Task: estimate the HSE06 on r2SCAN geometries result for a Zn atom (bonded to 4 O; to 3 O without the defect; 3.82 Å from the defect) at interstitial H (charge -1; as H on metal; nearest metals Zn at 1.6 Å, Zn at 1.8 Å, In at 2.7 Å, Zn at 3.2 Å and Zn at 3.6 Å) in a-InGaZnO$_4$ (cooling rate 270 K/ps) (remark: such values missed their lab check; a learned potential made the glass; the structure isn't a minimum in HSE06; usually not the lowest form at this charge).
Answer: quadrupole coupling C_Q of ⁶⁷Zn 47.0 MHz